Computed values

## GaAl4P4As (Cm, No. 8)
DFT-r2SCAN results
calculated smallest direct gap: 2.202 eV